DFT results

Q: What does r2SCAN give for an O atom (bonded to 3 In and 1 Ga; 3.07 Å from the defect) at interstitial H (charge +1; as a hydroxyl; nearest metals Zn at 2.4 Å, In at 2.6 Å, Ga at 2.6 Å, In at 2.8 Å and In at 2.9 Å) in melt-quenched amorphous InGaZnO4 (quench rate 270 K/ps) (remark: not checked against measurements; a learned potential made the glass; without the cell's charged background, about 0.2 eV higher per unit of positive charge; with the core hole its sign may differ)?
A: The O 1s binding energy shift in the initial-state approximation, relative to the O mean in the pristine film is 0.02 eV and the initial-state O 1s core-level binding energy shift relative to the same atom in the defect-free structure is 0.00 eV.